{"compound": "HfPd2In", "space_group": "Fm-3m", "method": "PET-OMat-S (machine-learned potential)", "remark": "without LO-TO splitting", "highest optical phonon frequency at Γ [1/cm]": 146}
{"compound": "Sr2Ru4Ge2AsP", "space_group": "Amm2, orthorhombic", "system": "-1% biaxial strain in the (100) plane", "method": "rev-vdW-DF2", "DOS near E_F (about ±0.2 eV) [states/eV per atom]": 0.448}
{"compound": "hafnium molybdenum carbide Hf2Mo2C3", "space_group": "I4/mmm, tetragonal", "method": "PBEsol", "lowest optical phonon frequency at Γ (imaginary shown as negative) [1/cm]": 140.5, "e-ph resistivity at 300 K (I ∥ ab) [μΩ·cm]": 41.42, "phonon contribution to the c-axis resistivity at 300 K [μΩ·cm]": 21.02, "λ": 0.632, "electron MFP at 300 K [nm]": 4.167}
{"compound": "beryllium cadmium sulfide BeCd3S4", "space_group": "P-43m, cubic", "system": "+1% biaxial strain in the (001) plane, other dimensions held", "method": "PBEsol", "lowest optical phonon frequency at Γ (imaginary shown as negative) [1/cm]": 57.15, "relative permittivity ε_r (electronic contribution, averaged over directions)": 6.151, "orientationally averaged refractive index in the long-wavelength limit": 2.480, "Δn (n_e − n_o)": -0.006}